Computed values

At the PBEsol + SOC level, RhSn (space group P213) shows a temperature coefficient of resistivity at room temperature of 0.36 % per K, a specific electrical resistance at 77 K of 8.5 micro-ohm cm, a 300 K resistivity of a 8 nm line along the most conductive of the three axes of 110 micro-ohm cm, a current-weighted electron mean free path at room temperature of 12 nm, a Drude lifetime τ_D at room temperature of 31 fs and an electronic part of the thermal conductivity at room temperature derived from the electrical resistivity via the W–F law of 15 W/(m·K). According to r²SCAN+U+rVV10, rubidium nickel tribromide (space group P6_3/mmc, hexagonal) has a calculated smallest valence-to-conduction band separation at the same k-point of 2.70 eV.